Computed values

rev-vdW-DF2 run on HF adsorbed on Mo(321) finished: shortest interfacial F–Mo bond, adsorbate F to surface Mo = 2.39 Å, F–H bond length in the adsorbate = 0.99 Å
PBE0-D3(BJ) run on gas-phase reaction SiF3(NHMe) → SiHF3 + HN=CH2 (remark: not checked against measurements) finished: ΔrH(298 K) = 194.7 kJ/mol, ΔS(298 K, 1 bar) for the reaction = 144 J/(mol K)
ωB97M(2)//PBE0-D3(BJ) run on gas-phase reaction GaMe3 + H2O → GaMe2(OH) + CH4 (remark: not checked against measurements) finished: ΔrH(298 K) = -87.9 kJ/mol
PBEsol on r2SCAN+rVV10 geometries run on orthorhombic (Pca2_1) Hf0.5Zr0.5O2(111) ferroelectric capacitor with Ru(0001) electrodes at zero bias, 6 cation planes thick, ordered alloy, hcp Ru strained to fit the film, abrupt single-domain model, polarization counted from cubic fluorite, polarized from bottom to top, with one added H atom just under cation plane 3 from the bottom (by its place in the cubic fluorite), one per 45 Å², neutral cell (remark: not checked against measurements) finished: formation energy of the added H (relative to H2 at 0 K, uncorrected) = 0.76 eV